Calculated properties

PbGe7 (R3) by GGA-PBEsol → calculated band gap 0.00 eV
Tl4AsBi3 (P-43m) by HISS → density of states within about 0.2 eV of the Fermi level 0.110 states/eV per atom, shear modulus (Hill average) 14.48 GPa, Young's modulus (Hill average) 38.53 GPa, elastic constant C11 51.58 GPa, elastic constant C12 30.87 GPa, elastic constant C44 18.13 GPa